Computed values

- gaseous Cu(OH)(iPr-amd)⁻, rearranged, anion of: (N,N'-diisopropylacetamidinato)(hydroxo)copper: ωB97M-V//ωB97X-D3(BJ) spin multiplicity of the ground state 1
- gaseous CoCp(CO)(NMe3), name: carbonyl(cyclopentadienyl)(trimethylamine)cobalt: ωB97M-V//ωB97X-D3(BJ) (remark: a ground state's spin is unsure) spin multiplicity of the ground state 3
- gaseous Co(CH3)(CO)3: ωB97M-V//ωB97X-D3(BJ) ground-state spin multiplicity 1
- gaseous ScCp2: ωB97M-V//ωB97X-D3(BJ) ground-state spin multiplicity 2
- gaseous Mo(NH2NH)I3: ωB97M-V//ωB97X-D3(BJ) ground-state spin multiplicity 3
- gaseous W(vtms)(CO)4⁻, rearranged, anion of: tetracarbonyl(vinyltrimethylsilane)tungsten: ωB97M-V//ωB97X-D3(BJ) spin multiplicity of the ground state 2
- gaseous Mn(CH3O)Cp: ωB97M-V//ωB97X-D3(BJ) ground-state spin multiplicity 6
- gaseous Co(C2H5)Cl2I: ωB97M-V//ωB97X-D3(BJ) (remark: spin-contaminated; a ground state's spin is unsure) ground-state spin multiplicity 2
- gaseous VH(NHMe)3⁺, cation of: hydridotris(methylamido)vanadium: ωB97M-V//ωB97X-D3(BJ) spin multiplicity of the ground state 1
- gaseous Cu(P(CH2)(CH3)2)(acac), acac: acetylacetonate: ωB97M-V//ωB97X-D3(BJ) ground-state spin multiplicity 2